DFT results

- Ga2O3 in the amorphous state, Ga atom (bonded to 5 O; 3.60 Å from the defect) at an O vacancy (charge 0; the missing O was bonded to 3 Ga; nearest metals Ga at 1.6 Å, Ga at 1.7 Å, Ga at 1.8 Å, Ga at 3.2 Å and Ga at 3.4 Å): r2SCAN (remark: not checked against measurements; a learned potential made the glass; with the core hole its sign may differ) ΔEB(Ga 1s, initial state) with respect to the pristine-film Ga average -0.22 eV, initial-state Ga 1s core-level binding energy shift relative to the same atom in the defect-free structure -0.02 eV